Computed values

Task: estimate the PBE result for a (001) film of MoNi (about 11 Å thick ({001} on the underlying tetragonal axes), with Nb for the outermost Mo).
Answer: vacuum work function 4.2 eV